Calculated properties

When orthorhombic Ag5Al in Cmmm is calculated with PET-MAD-S 1.6 (machine-learned potential), the energy of formation is 0.0 eV per atom.

We ran PBEsol on nickel at the cobalt position in tetragonal MnCo2CSn in P4/mmm (1 out of 12) (remark: doubtful) and found that its substitution energy is 0.0 eV.

We ran LDA on monoclinic Hf2PtSe3Te3 in Cm (remark: doubtful: it includes the strain energy of another functional's geometry) and found that its energy of formation is -0.8 eV per atom.

We ran LDA on the (100) face of tetragonal RuRh2Pt in I4/mmm (5.7 Å thin film) (remark: doubtful: it includes the strain energy of another functional's geometry) and found that its surface energy is 3.2 J/m².

When monoclinic Ge7C in Pm is calculated with LDA, the density of states within about 0.4 eV of the Fermi level is 0.115 states/eV per atom.

We ran HSE06 on the (100) face of orthorhombic CdHg2SeTe2 in Imm2 (4.5 Å thin film) and found that its ionization potential is 5.6 eV.

When a (100) film of BaIn3Bi (≈7 Å thick, In → Al substitution at the outermost In sites) is calculated with PBEsol, the mean distance to the nearest neighbour is 2.943 Å, the height between the outermost atoms is 5.405 Å and the distance from a replaced site to the nearest atom of the rest of the film is 2.704 Å.

When cubic SrLaAuGe in F-43m is calculated with r²SCAN+SOC (remark: doubtful: it includes the strain energy of another functional's geometry), the energy of formation is -0.8 eV per atom.

We ran HSE06+D3 on a sheet of Hf4S5SeTe2 in Pm (1 layer) and found that its mean distance to the nearest neighbour is 2.591 Å, its height between the outermost atoms is 3.513 Å, its lattice constant a is 3.721 Å and its lattice constant b is 12.85 Å.

We ran r²SCAN+SOC on the (11-20) surface of TaNbC2 in R3m (7.7 Å film) and found that its calculated band gap is 0.0 eV.

We ran HISS on the (100) face of orthorhombic Zr2ZnN in Cmcm (6.5 Å thin film) and found that its calculated band gap is 0.0 eV.

We ran PBEsol on monoclinic ZrPdGe in P21/m and found that its energy of formation is -1.0 eV per atom.

When a neutral Zr interstitial in Zr2N2O in I4/mmm (25-atom cell) is calculated with HISS, the calculated widest gap near the Fermi level is 2.142 eV, the calculated gap between filled and empty levels is 0.000 eV, the net spin moment of the cell is 2 μB and the largest spin moment on one atom is 0.568 μB.

When a (001) film of TaPd2 (≈12 Å thick, Pd → Ni substitution at the outermost Pd sites) is calculated with LDA, the work function is 5.4 eV.

When a (100) film of Ta3WMo2 (thickness ≈ 9 Å, indices referred to the ordered cell, Cr substituted for the outermost Mo) is calculated with r²SCAN (remark: doubtful), the density of states within about 0.2 eV of the Fermi level is 0.872 states/eV per atom.

We ran PBEsol on a neutral vanadium-on-tantalum antisite (site 1 of 3) in hexagonal Ta4NbVN6 in P-6 (simulation box of 36 atoms) and found that its density of states within about 0.4 eV of the Fermi level is 0.201 states/eV per atom.

When the (100) surface of NiAuSn2 in Pmmn (5.8 Å film) is calculated with r²SCAN, the surface energy is 0.7 J/m².

When Hf4Al3 in Cmmm is calculated with LAK, the density of states within about 0.4 eV of the Fermi level is 0.405 states/eV per atom.

We ran r²SCAN on bismuth at the tellurium position (site 3 of 3) in triclinic BaAg2SiSTe3 in P1 (with 5.56% bismuth) and found that its lattice constant a is 6.525 Å, its lattice constant b is 6.869 Å, its lattice constant c is 6.997 Å, its mean distance from the doped site to its 3 nearest neighbours is 2.808 Å and its change in volume per atom is 0.171 %.

When the (010) face of monoclinic La6PSb5 in C2/m (13.5 Å thin film) is calculated with HSEsol, the work function is 3.8 eV.

When a neutral calcium-on-tin antisite (site 3 of 3) in tetragonal Ca2IrSn8 in P4/mmm (simulation box of 33 atoms) is calculated with HISS, the density of states within about 0.4 eV of the Fermi level is 0.331 states/eV per atom.

We ran r²SCAN+D3(BJ) on a sheet of Hf3Pt2Se10 in C2/m (2 layers) and found that its ionization potential is 5.6 eV.

We ran optB88-vdW on monoclinic Mg4Zr8In19Pb in Cm and found that its density of states within about 0.4 eV of the Fermi level is 0.458 states/eV per atom.

When the (010) surface of Ca2AlTaO6 in P21/c (5.4 Å film) is calculated with PBEsol, the ionization potential is 5.1 eV.

We ran r²SCAN on monoclinic PtPdNi2Ge4 in Pm and found that its density of states within about 0.4 eV of the Fermi level is 0.293 states/eV per atom.

We ran r²SCAN on the neutral gold vacancy (10-fold site) in tetragonal Ti3Au4 in I4/mmm (simulation box of 35 atoms) and found that its density of states within about 0.4 eV of the Fermi level is 0.569 states/eV per atom, its spin polarisation near the Fermi level is 13.81 %, its net spin moment of the cell is 3.231 μB and its largest spin moment on one atom is 0.596 μB.

When In substituting for Hg in Cd2HgZnTe4 in Pm (1 in 4) is calculated with HSE06, the calculated widest gap near the Fermi level is 0.996 eV and the calculated gap between filled and empty levels is 0.000 eV.

When the (100) surface of HfCo2B2 in I4/mmm (5.1 Å film) is calculated with HSE06, the density of states within about 0.2 eV of the Fermi level is 0.375 states/eV per atom.

We ran HSEsol on the (100) face of tetragonal Sc2HfGe2 in P4/mbm (14.2 Å thin film) and found that its calculated band gap is 0.0 eV.

When the (101) surface of K2SCl4Br2 in I4/m (17.0 Å film) is calculated with MS1 (remark: doubtful: it includes the strain energy of another functional's geometry), the surface energy is 0.1 J/m².

When lithium at the tantalum position in rhombohedral double perovskite Ba2BiTaO6 (1 out of 4) is calculated with AK13, the net spin moment of the cell is 1.926 μB and the largest spin moment on one atom is 0.200 μB.

We ran LDA on the (10-10) surface of MgRh3In2 in P-3m1 (7.7 Å film) (remark: doubtful: the k-mesh, or the interpolation on it, may be too coarse) and found that its work function is 4.4 eV.